Calculated properties

We ran r2SCAN on a Ga atom (neighbours O at 1.81, 1.85, 1.88 and 1.92 Å; nearest metal Ga at 2.99 Å; 1.99 Å from the defect) at an O vacancy (charge +2; the missing O was bonded to 3 Ga; nearest metals Ga at 2.0 Å, Ga at 2.2 Å, Ga at 2.6 Å, Ga at 3.1 Å and Ga at 3.4 Å) in amorphous Ga2O3 (a-Ga2O3) (remark: not checked against measurements; a learned potential made the glass; without the cell's charged background, about 0.2 eV higher per unit of positive charge; with the core hole its sign may differ) and found that its ΔE_B(Ga 1s, initial state) with respect to the pristine-film Ga average is 0.60 eV and its initial-state Ga 1s core-level shift (CLS) from the same atom's binding energy in the pristine structure is 0.88 eV. We ran r2SCAN on a Ga atom (bonded to 4 O; to 5 O without the defect; 2.28 Å from the defect) at interstitial H (charge -1; as a hydroxyl; nearest metals Ga at 2.3 Å, Ga at 2.6 Å, In at 2.6 Å, Ga at 2.6 Å and In at 2.7 Å) in amorphous In-Ga oxide (In:Ga = 1:1) (remark: not checked against measurements; a learned potential made the glass; metals trap two of the electrons, and in HSE06 such forms are almost never as stable as charge +1; includes a lasting rearrangement of the glass; without the cell's charged background, about 0.2 eV higher per unit of positive charge; with the core hole its sign may differ) and found that its ΔE_B(Ga 1s, initial state) with respect to the pristine-film Ga average is 0.35 eV and its initial-state Ga 1s core-level shift (CLS) from the same atom's binding energy in the pristine structure is 0.21 eV.